Calculated properties

Sc₅Pt₄Sn (space group No. 123), (101) surface plane, 12.8 Å film by DFT-r2SCAN (remark: doubtful) => density of states N(E) averaged over approximately EF ± 0.2 eV 0.629 states/eV per atom
SmCo₂B₂ (space group No. 139) by DFT-HSE06 => density of states N(E) averaged over approximately EF ± 0.2 eV 0.266 states/eV per atom, spin polarisation in the vicinity of the Fermi level 4.61 %, maximum site-projected spin moment 5.131 μB
ZrAu₂, (100) slab, about 7 Å thick, with Pd for the outermost Au by BLYP => density of states N(E) averaged over approximately EF ± 0.2 eV 1.278 states/eV per atom
Mn₂AuC (space group No. 166), (112̄0) surface plane, 8.6 Å film by DFT-HSE06 => density of states N(E) averaged over approximately EF ± 0.2 eV 0.302 states/eV per atom, spin polarisation in the vicinity of the Fermi level -14.44 %, maximum site-projected spin moment 3.447 μB
alpha-Li₂IrO₃ (space group No. 12), (010) surface plane, 4.2 Å film by DFT-PBEsol => density of states N(E) averaged over approximately EF ± 0.2 eV 0.963 states/eV per atom
Mg₄MnPd₅ (space group No. 123), (110) surface plane, 8.5 Å film by DFT-r2SCAN (remark: not the ground state; doubtful) => density of states N(E) averaged over approximately EF ± 0.2 eV 0.371 states/eV per atom
CaPtCuGa₂ (space group No. 119), (100) surface plane, 4.1 Å film by vdW-DF-cx (remark: doubtful) => density of states N(E) averaged over approximately EF ± 0.2 eV 0.519 states/eV per atom
CoAgCu₄ (space group No. 99), (110) surface plane, 7.3 Å film by r2SCAN+rVV10 => density of states N(E) averaged over approximately EF ± 0.2 eV 0.417 states/eV per atom, maximum site-projected spin moment 2.012 μB
Zr₈Au (space group No. 139) by DFT-PBEsol => density of states N(E) averaged over approximately EF ± 0.2 eV 1.323 states/eV per atom, Hill-averaged shear modulus GH 22.41 GPa, VRH Young's modulus 62.77 GPa, elastic stiffness c11 141.7 GPa, elastic stiffness c12 91.47 GPa, elastic stiffness c13 94.06 GPa
YZnSn2, (100) film, about 9 Å thick by HISS => density of states N(E) averaged over approximately EF ± 0.2 eV 0.357 states/eV per atom
YNb₂Ru₃ (space group No. 123), (110) surface plane, 6.7 Å film by HSE12 => density of states N(E) averaged over approximately EF ± 0.2 eV 0.514 states/eV per atom
Sr₂AuAl (space group No. 160), (112̄0) surface plane, 6.7 Å film by DFT-r2SCAN => density of states N(E) averaged over approximately EF ± 0.2 eV 0.877 states/eV per atom